Simulation summary

1. YHgCd2 (Cmcm): r2SCAN meta-GGA theoretical density 9.22 g/cc, energy above the lowest-energy combination of other phases 11 meV per atom, E_coh 2.07 eV/atom, total DOS at the Fermi energy 0.48 per eV per atom
2. orthorhombic Ti₄V₃Mn₅(120) (Amm2, no. 38): r2SCAN meta-GGA specific surface energy 2.33 J/m^2
3. triclinic CaSb₄O₈ (P1̄, no. 2): r2SCAN meta-GGA E_f -1.50 eV/atom
4. θ-CuAl2 (I4/mcm), (101) surface: r2SCAN meta-GGA specific surface energy 1.22 J/m^2